Calculated properties

Hf₄TiC₂N₃ [Immm, #71], C-site Cl (Cl_C), sublattice concentration 1/6 / SOGGA (remark: doubtful: it includes the strain energy of another functional's geometry) / ΔE_sub 2.3 eV
RuInPb [Imma, #74] / r²SCAN+SOC (remark: doubtful: the cell and its end members may not have kept one structure) / mixing enthalpy with respect to P4/mmm RuIn₂ and P4/mmm RuPb₂ 26.86 meV per atom
NiIn2Te4 [I-4], neutral Ni-on-In antisite (site 1 of 2), 35-atom cell / DFT (r2SCAN) / average nearest-neighbor outward relaxation at the defect site -0.368 Å / greatest distance moved by any host atom 0.397 Å
KAuI₄O₁₂ [P1, #1] / hybrid DFT (HSE06) / calculated largest spacing between adjacent energy levels near the Fermi level 3.591 eV / calculated electronic gap between occupied and empty levels 3.591 eV
(110)-oriented Nb₅Ru surface [P4/mmm, #123], film 9.1 angstroms in thickness / vdW-DF2 / density of states within about 0.2 eV of the Fermi energy 1.156 states/eV per atom
Pb₃SnSSe₃ [Amm2, #38], neutral S on the Sn site (S_Sn), 32-atom supercell / DFT (r2SCAN) / calculated largest spacing between adjacent energy levels near the Fermi level 0.475 eV / calculated electronic gap between occupied and empty levels 0.475 eV
HgZnSe2 [I-42d], (110) surface, 4.2 Å film / hybrid DFT (HSE06) / calculated VBM–CBM gap 2.5 eV
InGa4P2Sb3 [Cm], Pb substituting for Ga (next to 1 P and 3 Sb), 1 in 12 / hybrid DFT (HSE06) / density of states within about 0.4 eV of the Fermi energy 0.102 states/eV per atom
Cu₇Ge [Fm3̄m, #225], Ge-site Sn (Sn_Ge), sublattice concentration 1/4 / r²SCAN+SOC (remark: doubtful) / density of states within about 0.4 eV of the Fermi energy 0.291 states/eV per atom
(100)-oriented RhPt₂Zn surface [I4/mmm, #139], film 3.8 angstroms in thickness / hybrid DFT (HSE06) / calculated VBM–CBM gap 0.0 eV
(001)-oriented BaCdS₂ surface [Pnma, #62], film 13.8 angstroms in thickness / HISS / calculated VBM–CBM gap 3.5 eV
Eu₃B₂O₆ [R3̄c, #167], B-site Be (Be_B), sublattice concentration 1/8 / DFT (r2SCAN) / total magnetization of the cell 83 μ_B / largest local spin magnetic moment μ_spin 6.760 μ_B
Al₄P₂AsSb [Amm2, #38], neutral Al vacancy (V_Al) (next to 2 P and 2 Sb), 32-atom supercell / hybrid DFT (HSE06) / calculated largest spacing between adjacent energy levels near the Fermi level 0.311 eV / calculated electronic gap between occupied and empty levels 0.000 eV
LaRh₂P₂ [P3₂21, #154], neutral H at an interstitial site (Hᵢ), 30-atom supercell / hybrid DFT (HSE06) / density of states within about 0.4 eV of the Fermi energy 0.356 states/eV per atom
(110)-oriented Pb₄SnS₅ surface [I4/m, #87], film 13.1 angstroms in thickness / hybrid DFT (HSE06) / mean nearest-neighbour (NN) spacing 2.673 Å / separation of the film's two opposite outermost atomic planes 11.81 Å / minimum interatomic distance 2.599 Å
HfNi₂Si₂ [P4/nmm, #129], Hf-site Ti (Ti_Hf), sublattice concentration 1/8 / hybrid DFT (HSE06) / ΔE_sub 0.8 eV
V₂MoAu [P4/mmm, #123], Au-site Zn (Zn_Au), sublattice concentration 1/8 / hybrid DFT (HSE06) / density of states within about 0.4 eV of the Fermi energy 0.756 states/eV per atom
(112̄0)-oriented Nb₄NiInC₂ surface [P6̄m2, #187], film 4.7 angstroms in thickness / HISS (remark: doubtful) / density of states within about 0.2 eV of the Fermi energy 0.308 states/eV per atom
K4Zr5O12 [P-3m1], Ba substituting for K (site 2 of 2), 1 in 8 / PET-OMat-S (machine-learned potential) / ΔE_sub -1.6 eV
MgTiF₆ [P3̄1c, #163] / hybrid DFT (HSE06) / calculated largest spacing between adjacent energy levels near the Fermi level 6.966 eV / calculated electronic gap between occupied and empty levels 6.966 eV
La₂Ru₂Ga₂C [C2/m, #12] / MACE-MPA-0 (machine-learned potential) / atomic volume 20 Å³ per atom
ZrBi [P213], (001) surface, 8.6 Å film / DFT (r2SCAN) / density of states within about 0.4 eV of the Fermi energy 0.586 states/eV per atom
(100)-oriented Al₄PAs₂Sb surface [I4̄2m, #121], film 14.4 angstroms in thickness / DFT (r2SCAN) / E_vac − E_VBM 5.1 eV
Pd9GaSn2 [P4/mmm], Zn substituting for Pd (site 4 of 4), 2.78% Zn / optPBE-vdW / density of states within about 0.4 eV of the Fermi energy 0.452 states/eV per atom
CrPS₃Te, 2D form / hybrid DFT (HSE06) / calculated largest spacing between adjacent energy levels near the Fermi level 1.925 eV / calculated electronic gap between occupied and empty levels 1.925 eV / largest local spin magnetic moment μ_spin 3.102 μ_B
Mg₄Ga₂BiSbN₈ [Pm, #6] / DFT (r2SCAN) / Debye temperature (elastic) 499.5 K
Mg3La [P63/mmc], (0001) surface, 5.2 Å film / DFT (PBEsol) / surface energy per unit area 0.8 J m-2
Zr₄NbAu₃ [P4/mmm, #123], Au-site Cd (Cd_Au) (8-fold site), sublattice concentration 1/12 / PET-MAD-S 1.6 (machine-learned potential) / ΔE_sub 1.0 eV
MnAu₃Al₂ [C2/m, #12], Mn-site Mo (Mo_Mn), sublattice concentration 1/6 / PBEsol+DMFT (remark: not the ground state) / maximum long-time d-shell magnetic moment in the paramagnetic phase 3.723 μ_B / maximum short-time (τ = 0) d-shell moment 3.827 μ_B
W₄Mo₄CoNi [P1, #1] / PET-OMat-S (machine-learned potential) / enthalpy of formation 0.2 eV atom⁻¹
MoSi2-type Au₂Al [I4/mmm, #139] / DFT (PBEsol) / unit-cell parameter a 3.324 Å / c-axis length 8.762 Å
Ge₂Si₅C [Amm2, #38], C-site O (O_C), sublattice concentration 1/4 / MS-B86bl / density of states within about 0.4 eV of the Fermi energy 0.149 states/eV per atom